Computed values

Calculations on Hf(NMe2)4 adsorbed on bare β-Mo2N(001) (coverage 0.69 per nm², intact) with r2SCAN+rVV10 (remark: the surface is metastable, as it has a lower form) yield a shortest bond from adsorbate Hf to surface Mo of 2.92 Å, a shortest bond from adsorbate N to surface Mo of 2.25 Å, a shortest bond from adsorbate Hf to surface N of 2.28 Å, a largest change in Hf-N bond length on adsorption of 0.190 Å, a largest change in C-N bond length on adsorption of 0.026 Å and a largest change in C-H bond length on adsorption of 0.023 Å.